Computed values

Bi₃Mg₄K₂Rb₂Sb (I4mm, #107); DFT-PBEsol (remark: doubtful); harmonic average of the effective mass of holes over crystal directions 0.435 m0
AlRbSe₂ (C2/c, #15); TASK; harmonic average of the effective mass of holes over crystal directions 1.515 m0; median energy of optical transitions 8.554 eV
NbTlNa₂O₄ (I-42m, #121); DFT-PBEsol; harmonic average of the effective mass of holes over crystal directions 1.958 m0
HgTl₂Se₂ (Pbam, #55); DFT-PBEsol; harmonic average of the effective mass of holes over crystal directions 0.984 m0; G_Hill 6.76 GPa; polycrystalline Young's modulus (Hill) 18.12 GPa; Poisson's ratio (Voigt–Reuss–Hill average) 0.341; longitudinal sound velocity v_l (polycrystalline) 1.787 km s⁻¹
Cd₂MgCaBa₂P₂As₂ (Cm, #8); MS0; harmonic average of the effective mass of holes over crystal directions 0.344 m0; formation energy referenced to the Cmc21 phases of BaCaCdPAs and BaMgCdPAs 0.071 meV/atom
Sn₂Cu₂InYS₆ (C2, #5); DFT-PBEsol; harmonic average of the effective mass of holes over crystal directions 0.931 m0; median energy of optical transitions 3.415 eV; formation energy referenced to the Ama2 phases of YCuSnS₃ and InCuSnS₃ 4.574 meV/atom
K₄RbCsBr₆ (C2/m, #12); DFT (LDA); harmonic average of the effective mass of holes over crystal directions 1.303 m0; formation energy referenced to the P-3m1 phases of CsK₂Br₃ and RbK₂Br₃ 1.648 meV/atom
Pb₆SeS₃Te₂ (C2, #5); DFT (r2SCAN) (remark: doubtful); harmonic average of the effective mass of holes over crystal directions 0.128 m0
wolframite-type VInO₄ (P2/c, #13); DFT-PBEsol; harmonic average of the effective mass of holes over crystal directions 1.129 m0
In₃Hg₂Li₃Se₆S₂ (P1, #1); DFT (r2SCAN); harmonic average of the effective mass of holes over crystal directions 0.456 m0; G_Hill 14.97 GPa; polycrystalline Young's modulus (Hill) 39.81 GPa; formation energy referenced to the P-4 phases of Li₃Hg₂In₃Se₈ and Li₃Hg₂In₃S₈ 1.927 meV/atom; Poisson's ratio (Voigt–Reuss–Hill average) 0.329; longitudinal sound velocity v_l (polycrystalline) 3.371 km s⁻¹
HfTeSe₄ (P2/m, #10), two-dimensional structure, 1L; LAK; harmonic average of the effective mass of holes over crystal directions 0.263 m0
SrAs₂S₆ (P-31m, #162); DFT (r2SCAN) (remark: doubtful); harmonic average of the effective mass of holes over crystal directions 1.724 m0
NaAg3ZrSe4 (P-43m); DFT-PBEsol; harmonic average of the effective mass of holes over crystal directions 0.604 m0; G_Hill 10.26 GPa; polycrystalline Young's modulus (Hill) 28.13 GPa; single-crystal elastic constant C11 60.22 GPa; single-crystal elastic constant C12 24.03 GPa; single-crystal elastic constant C44 6.89 GPa
AlCl₃ (R-3, #148); r²SCAN+D3(BJ) (remark: doubtful); harmonic average of the effective mass of holes over crystal directions 3.140 m0
Bi₆Se₄S₂Te₃ (Cm, #8); r²SCAN+D3(BJ); harmonic average of the effective mass of holes over crystal directions 0.388 m0; formation energy referenced to the R3m phases of Bi₂Se₂Te and Bi₂S₂Te 3.725 meV/atom
BiLaO₂Se (P2₁/m, #11); DFT (r2SCAN) (remark: doubtful); harmonic average of the effective mass of holes over crystal directions 0.998 m0
AgScSrSeTe₂ (Cmcm, #63); DFT-PBEsol; harmonic average of the effective mass of holes over crystal directions 0.256 m0; G_Hill 26.55 GPa; polycrystalline Young's modulus (Hill) 67.46 GPa; Poisson's ratio (Voigt–Reuss–Hill average) 0.271; longitudinal sound velocity v_l (polycrystalline) 3.721 km s⁻¹
SnGeO₃ (R-3, #148), two-dimensional structure, thickness of 2 layers; rVV10; harmonic average of the effective mass of holes over crystal directions 2.418 m0
Ca3SO5 (Imm2); DFT-PBEsol (remark: doubtful); harmonic average of the effective mass of holes over crystal directions 4.062 m0
NbCs₂SeCl₅ (I4mm, #107); DFT (r2SCAN); harmonic average of the effective mass of holes over crystal directions 1.578 m0
Cd₃MgTe₃Se (R3m, #160); HLE17; harmonic average of the effective mass of holes over crystal directions 0.364 m0
chalcopyrite AlCuSe₂ (I-42d, #122); SCAN; harmonic average of the effective mass of holes over crystal directions 0.471 m0
HfPt4S4Se6 (Cm), sheet, 2 layers; r²SCAN+D3(BJ); harmonic average of the effective mass of holes over crystal directions 0.291 m0
Cs₂Br₂Cl₃F (P3m1, #156); DFT-PBEsol (remark: doubtful); harmonic average of the effective mass of holes over crystal directions 6.510 m0
CdK₂GeSe₃S (Cm, #8); PBEsol+D3(BJ); harmonic average of the effective mass of holes over crystal directions 0.887 m0
BiInRbCsI₆ (R3, #146); hybrid DFT (HSE06); harmonic average of the effective mass of holes over crystal directions 0.159 m0
KSnH (Ama2); DFT (r2SCAN); harmonic average of the effective mass of holes over crystal directions 0.489 m0
MgCaP₂Se₆ (R3, #146), two-dimensional structure, thickness of 4 layers; r²SCAN+rVV10; harmonic average of the effective mass of holes over crystal directions 0.866 m0
BaSeS (Cmcm); r²SCAN+D3(BJ); harmonic average of the effective mass of holes over crystal directions 0.654 m0
Sn2SiSe2S2 (Cm); TASK (remark: doubtful: the cells may differ in a second way, such as a distortion that only some of them made, so their differences needn't come from the stated change); harmonic average of the effective mass of holes over crystal directions 0.568 m0
SnGeS₃ (P2₁/c, #14), two-dimensional structure, 1L; DFT (r2SCAN); harmonic average of the effective mass of holes over crystal directions 1.634 m0
PbHgMgSiP₄ (I-4, #82); DFT (LDA); harmonic average of the effective mass of holes over crystal directions 0.237 m0; G_Hill 29.52 GPa; polycrystalline Young's modulus (Hill) 77.97 GPa; single-crystal elastic constant C11 96.21 GPa; single-crystal elastic constant C12 60.46 GPa; single-crystal elastic constant C13 59.09 GPa